{"compound": "MnP-type NiGe(010) surface", "system": "5.2 Å thin film", "method": "DFT (PBE)", "vacuum work function [eV]": 4.44}
{"compound": "NiSi(010) surface", "space_group": "#59", "system": "6.5 Å thin film", "method": "DFT (PBEsol)", "vacuum work function [eV]": 4.90, "experiment": "NiSi (Pnma): work function = 4.82 eV"}
{"compound": "Heusler Co2MnGa(110) surface", "space_group": "#225", "system": "6.1 Å thin film", "method": "DFT (PBE)", "vacuum work function [eV]": 4.65}
{"compound": "FeB-type HfSi", "space_group": "Pnma", "system": "(100) surface, 17.0 Å film", "method": "DFT (PBE)", "vacuum work function [eV]": 2.76}
{"compound": "Rh", "system": "film, in (110) orientation,, ~13 Å thick, outermost Rh replaced by Ru", "method": "DFT (PBEsol)", "vacuum work function [eV]": 4.63}
{"compound": "CeGa2Al2(100) surface", "space_group": "#139", "system": "4.2 Å thin film", "method": "DFT (PBE)", "vacuum work function [eV]": 4.16}
{"compound": "Rh2CdPb3(110) surface", "space_group": "#42", "system": "5.0 Å thin film", "method": "DFT (PBE)", "remark": "doubtful", "vacuum work function [eV]": 3.94}
{"compound": "NiB(100) surface", "space_group": "#63", "system": "4.3 Å thin film", "method": "DFT (PBEsol)", "vacuum work function [eV]": 4.94}
{"compound": "TaNbGa6", "space_group": "C2/m", "system": "(010) surface, 9.6 Å film", "method": "DFT (PBE)", "vacuum work function [eV]": 4.32}
{"compound": "In(001) surface", "space_group": "#220", "system": "9.0 Å thin film", "method": "DFT-LDA", "vacuum work function [eV]": 4.03, "experiment": "In (tetragonal, I4/mmm): work function = 4.12 eV"}
{"compound": "C40 CrSi2(0001) surface", "system": "6.3 Å thin film", "method": "DFT (r2SCAN)", "vacuum work function [eV]": 4.19, "experiment": "CrSi2 (P6222): work function = 3.78 eV"}
{"compound": "FeSi-type MnSi(001) surface", "system": "6.8 Å thin film", "method": "DFT (PBE)", "vacuum work function [eV]": 4.29}
{"compound": "GeTe", "system": "Ga_Ge defect in a sheet, 5.56% Ga doping", "method": "DFT (PBEsol)", "vacuum work function [eV]": 4.15}
{"compound": "TiCrC2", "space_group": "R-3m", "system": "(11-20) surface, 4.4 Å film", "method": "DFT (PBEsol)", "remark": "doubtful", "vacuum work function [eV]": 4.35}
{"compound": "orthorhombic TiNiSi", "space_group": "Pnma", "system": "(010) surface, 3.7 Å film", "method": "DFT (PBE)", "vacuum work function [eV]": 4.43}
{"compound": "IrPd2NiGe2(100) surface", "space_group": "#129", "system": "5.6 Å thin film", "method": "DFT (PBE)", "vacuum work function [eV]": 4.78}
{"compound": "Nb4C3(11-20) surface", "space_group": "#160", "system": "7.8 Å thin film", "method": "DFT (PBE)", "vacuum work function [eV]": 3.69}
{"compound": "C14 Mg2Y(10-10) surface", "system": "15.6 Å thin film", "method": "DFT (PBEsol)", "vacuum work function [eV]": 3.39}
{"compound": "Ni3Ge2", "space_group": "P-6m2", "system": "(11-20) surface, 7.7 Å film", "method": "DFT-LDA", "vacuum work function [eV]": 5.12}
{"compound": "Mg3Au(0001) surface", "space_group": "#194", "system": "17.1 Å thin film", "method": "DFT (PBE)", "vacuum work function [eV]": 3.30}
{"compound": "NiSbS(001) surface", "space_group": "#198", "system": "8.9 Å thin film", "method": "DFT (PBE)", "vacuum work function [eV]": 4.57}
{"compound": "LiTlGe(10-10) surface", "space_group": "#186", "system": "7.8 Å thin film", "method": "DFT (PBEsol)", "vacuum work function [eV]": 3.40}
{"compound": "HfZrMo2C4(010) surface", "space_group": "#12", "system": "7.9 Å thin film", "method": "DFT (PBEsol)", "vacuum work function [eV]": 3.73}
{"compound": "LaY(11-20) surface", "space_group": "#156", "system": "5.5 Å thin film", "method": "vdW-DF2", "vacuum work function [eV]": 2.21}